crystal & space group & case & theory & result \\
\hline
Ba2Sr2MnFeTa2O12 & C2/m & - & r2SCAN & ρ$_{calc}$ 7.13 g/cm^3; energy relative to competing phases 8 meV per atom; cohesive energy E$_{c}$ 6.26 eV atom⁻¹ \\
monoclinic HfWO$_{5}$ & P2$_{1}$/c & - & r²SCAN+rVV10 & ρ$_{calc}$ 8.74 g/cm^3; energy relative to competing phases 32 meV per atom; cohesive energy E$_{c}$ 7.15 eV atom⁻¹ \\
FeAl3C3 & R3m & - & r2SCAN & ρ$_{calc}$ 3.61 g/cm^3; energy relative to competing phases 251 meV per atom; cohesive energy E$_{c}$ 5.40 eV atom⁻¹ \\
monoclinic MgVCrCuZnSn & Cm & - & r2SCAN & ρ$_{calc}$ 6.45 g/cm^3; energy relative to competing phases 68 meV per atom; cohesive energy E$_{c}$ 3.17 eV atom⁻¹; density of states at the Fermi level 0.22 per eV per atom \\
monoclinic Cu$_{2}$HfO$_{3}$ & P2$_{1}$/c & - & r2SCAN & ρ$_{calc}$ 7.57 g/cm^3; energy relative to competing phases 76 meV per atom; cohesive energy E$_{c}$ 5.86 eV atom⁻¹ \\
orthorhombic Mg$_{7}$VO$_{8}$ & Pmmm & - & r²SCAN+U & ρ$_{calc}$ 3.85 g/cm^3; energy relative to competing phases 3 meV per atom \\
monoclinic CaBiFeO$_{4}$ & P2$_{1}$/c & - & r²SCAN+U & ρ$_{calc}$ 5.68 g/cm^3; energy relative to competing phases 29 meV per atom \\
tetragonal In$_{4}$Bi$_{3}$Sb & P4mm & - & r²SCAN+rVV10 & ρ$_{calc}$ 8.32 g/cm^3; energy relative to competing phases 55 meV per atom; cohesive energy E$_{c}$ 2.65 eV atom⁻¹; density of states at the Fermi level 0.25 per eV per atom \\
monoclinic SrCa$_{2}$BiN$_{3}$ & C2/m & - & r2SCAN & ρ$_{calc}$ 4.60 g/cm^3; energy relative to competing phases 34 meV per atom; cohesive energy E$_{c}$ 4.06 eV atom⁻¹; density of states at the Fermi level 0.24 per eV per atom \\
monoclinic HfRuTaO$_{7}$ & P2$_{1}$/c & - & r²SCAN+rVV10 & ρ$_{calc}$ 8.20 g/cm^3; cohesive energy E$_{c}$ 6.76 eV atom⁻¹ \\
orthorhombic Ag$_{2}$InAs & Amm2 & - & r²SCAN+rVV10 & ρ$_{calc}$ 7.72 g/cm^3; energy relative to competing phases 123 meV per atom; cohesive energy E$_{c}$ 3.07 eV atom⁻¹; density of states at the Fermi level 0.21 per eV per atom \\
tetragonal Ir$_{3}$Pt$_{2}$P$_{2}$ & P4/nmm & - & r²SCAN+rVV10 & ρ$_{calc}$ 16.84 g/cm^3; energy relative to competing phases 13 meV per atom; cohesive energy E$_{c}$ 6.42 eV atom⁻¹; density of states at the Fermi level 0.32 per eV per atom \\
orthorhombic TlBaF$_{5}$ & Pnma & - & r²SCAN+rVV10 & ρ$_{calc}$ 7.13 g/cm^3; cohesive energy E$_{c}$ 4.31 eV atom⁻¹ \\
orthorhombic RuNb$_{2}$O$_{6}$ & P2$_{1}$2$_{1}$2 & - & r2SCAN & ρ$_{calc}$ 6.39 g/cm^3; energy relative to competing phases 30 meV per atom; cohesive energy E$_{c}$ 6.44 eV atom⁻¹ \\
trigonal CuSbTeSe & P3m1 & - & r²SCAN+rVV10 & ρ$_{calc}$ 6.33 g/cm^3; energy relative to competing phases 46 meV per atom; cohesive energy E$_{c}$ 3.17 eV atom⁻¹ \\
orthorhombic TiTa$_{2}$O$_{7}$ & Pnna & spin-paired calculation & r²SCAN+rVV10 & ρ$_{calc}$ 7.62 g/cm^3; cohesive energy E$_{c}$ 7.33 eV atom⁻¹ \\